Simulation summary

1. Ca2Au7Zn2 [C2/m, No. 12]: DFT-r2SCAN shortest Au–Zn bond length 2.59 angstrom, shortest Ca–Au bond length 3.05 angstrom
2. FrZn3F9 [P6/mmm]: DFT-r2SCAN shortest Zn–F bond length 1.94 angstrom, shortest Fr–F bond length 3.28 angstrom
3. LaRuPd2Ga4 [R-3m, No. 166]: DFT-r2SCAN shortest Pd–Ga bond length 2.58 angstrom, shortest Ru–Ga bond length 2.59 angstrom, shortest La–Ga bond length 3.14 angstrom
4. Li2YScSe4 [P2/m]: DFT-r2SCAN shortest Sc–Se bond length 2.73 angstrom, shortest Li–Se bond length 2.76 angstrom, shortest Y–Se bond length 2.83 angstrom
5. Sr2Pd4Ge3Si [P-4m2, No. 115]: DFT-r2SCAN shortest Pd–Ge bond length 2.50 angstrom, shortest Pd–Si bond length 2.50 angstrom, shortest Sr–Ge bond length 3.33 angstrom
6. Cs3KNp2Se6 [C2/m]: r2SCAN+rVV10 shortest Np–Se bond length 2.68 angstrom, shortest K–Se bond length 3.21 angstrom, shortest Cs–Se bond length 3.45 angstrom
7. SrY3Co [Pm-3m, No. 221]: DFT-r2SCAN shortest Y–Co bond length 2.71 angstrom, shortest Sr–Y bond length 3.83 angstrom
8. Ta3W2Pd [P4/mmm, No. 123]: DFT-r2SCAN shortest Ta–W bond length 2.74 angstrom, shortest Ta–Pd bond length 2.83 angstrom